{"compound": "MgCd4S5", "space_group": "R3m", "method": "r2SCAN+rVV10 shifted to the HSE06 gap", "refractive index n (λ → ∞)": 2.23, "ion-clamped dielectric constant": 4.96, "index of refraction at 589 nm": 2.37, "birefringence in the long-wavelength limit": 0.003, "Δn at 589 nm": 0.011, "photon energy hν at the 1 per micron onset of direct absorption [eV]": 2.42}
{"compound": "BiTaO4", "space_group": "I41/a", "method": "r2SCAN shifted to the HSE06 gap + SOC", "refractive index n (λ → ∞)": 2.32, "ion-clamped dielectric constant": 5.39, "index of refraction at 589 nm": 2.41, "birefringence in the long-wavelength limit": 0.085, "Δn at 589 nm": 0.104, "Abbe number": 21}
{"compound": "(N2H6)(HPO3F)2", "space_group": "C2/c", "method": "r2SCAN+rVV10 shifted to the HSE06 gap", "refractive index n (λ → ∞)": 1.49, "ion-clamped dielectric constant": 2.23, "index of refraction at 589 nm": 1.50, "birefringence in the long-wavelength limit": 0.066, "Δn at 589 nm": 0.069, "Abbe number": 91}
{"compound": "K2Po(OH)6", "space_group": "R-3", "method": "r2SCAN shifted to the HSE06 gap", "refractive index n (λ → ∞)": 1.80, "ion-clamped dielectric constant": 3.23, "index of refraction at 589 nm": 1.84, "birefringence in the long-wavelength limit": 0.005, "Δn at 589 nm": 0.008, "Abbe number": 25}